Computed values

a-InGaZnO4 (cooling rate 3 K/ps), Ga atom (bonded to 4 O; 3.78 Å from the defect) at interstitial H (charge -1; as H on metal; nearest metals Zn at 1.6 Å, In at 1.8 Å, In at 3.4 Å, In at 3.4 Å and Zn at 3.4 Å) by DFT (r2SCAN) (remark: not checked against measurements; a learned potential made the glass; usually not the lowest form at this charge; includes a lasting rearrangement of the glass; without the cell's charged background, about 0.2 eV higher per unit of positive charge; with the core hole its sign may differ) => initial-state Ga 1s binding-energy shift (relative to its element's mean in the defect-free film) -0.70 eV, initial-state Ga 1s binding-energy shift (relative to the same atom without the defect) -0.67 eV